- gaseous SbCl2(NEtMe), name: dichloro(ethylmethylamido)antimony: G0W0@ωB97X-D3(BJ)//ωB97X-D3(BJ) (remark: not checked against measurements) binding energy of occupied level 20 counted down from the HOMO, degenerate levels counted once 28.0 eV
- gaseous SnMe3(OCH2CF3), name: trimethyl(2,2,2-trifluoroethoxo)tin: G0W0@ωB97X-D3(BJ)//ωB97X-D3(BJ) (remark: not checked against measurements) binding energy of occupied level 20 counted down from the HOMO, degenerate levels counted once 24.4 eV, binding energy of occupied level 21 counted down from the HOMO, degenerate levels counted once 30.5 eV, binding energy of occupied level 22 counted down from the HOMO, degenerate levels counted once 38.0 eV, binding energy of occupied level 23 counted down from the HOMO, degenerate levels counted once 40.6 eV
- gaseous AlF3(thf), name: trifluoro(tetrahydrofuran)aluminium: G0W0@ωB97X-D3(BJ)//ωB97X-D3(BJ) (remark: not checked against measurements) binding energy of occupied level 20 counted down from the HOMO, degenerate levels counted once 35.0 eV, binding energy of occupied level 21 counted down from the HOMO, degenerate levels counted once 35.1 eV
- gaseous SiPh(OMe)3, name: trimethoxy(phenyl)silane: G0W0@ωB97X-D3(BJ)//ωB97X-D3(BJ) (remark: not checked against measurements) binding energy of occupied level 20 counted down from the HOMO, degenerate levels counted once 22.5 eV, binding energy of occupied level 21 counted down from the HOMO, degenerate levels counted once 23.4 eV, binding energy of occupied level 22 counted down from the HOMO, degenerate levels counted once 26.3 eV, binding energy of occupied level 23 counted down from the HOMO, degenerate levels counted once 30.8 eV, binding energy of occupied level 24 counted down from the HOMO, degenerate levels counted once 31.6 eV